Computed values

Calculations on NbLuSr2O6 double perovskite with DFT-r2SCAN yield an average net Bader charge per Sr atom of 1.62 e, an average net Bader charge per Lu atom of 2.18 e, an average net Bader charge per Nb atom of 2.87 e and an average net Bader charge per O atom of -1.38 e.
Calculations on Bi4V2O11 (C2) with DFT-r2SCAN yield an average net Bader charge per Bi atom of 2.00 e, an average net Bader charge per V atom of 2.28 e and an average net Bader charge per O atom of -1.14 e.
Calculations on Cu3BaSi2 (C2/m, no. 12) with DFT-r2SCAN yield an average net Bader charge per Ba atom of 1.25 e, an average net Bader charge per Cu atom of -0.24 e and an average net Bader charge per Si atom of -0.27 e.
With r²SCAN+rVV10, we obtain for CaAg2SnSe4 (I222) an average net Bader charge per Ag atom of 0.30 e, an average net Bader charge per Ca atom of 1.55 e, an average net Bader charge per Sn atom of 1.26 e and an average net Bader charge per Se atom of -0.85 e.